crystal & case & method & remark & result \\
\hline
a free-standing (110) film of 8 cation layers cut from polar orthorhombic (Pca21) HfO2 & polar axis c, with 2 × (O replaced by 2 F) on each face per 36 Å² cell & r²SCAN+rVV10 & not checked against measurements; the k-mesh can miss a band edge & mean ionization potential (IP) of the top and bottom surfaces 9.76 eV; average electron affinity (EA) of the top and bottom surfaces 4.67 eV; calculated energy gap (counting any surface states) 5.09 eV \\
hydroxylated monoclinic ZrO2(-111), with 4.5 bridging OH per nm² & (cyclopentadienyl)trimethoxohafnium adsorbed, 1.33 nm² cell & r²SCAN+rVV10 & includes a rearrangement of the surface & adsorption-induced dipole moment per cell, positive if its positive end points away from the surface 0.21 e Å; zero-point correction to the adsorption energy, ΔE_ZPE 0.13 eV; harmonic adsorption entropy at 250 °C and 1 bar -305 J/(mol K) \\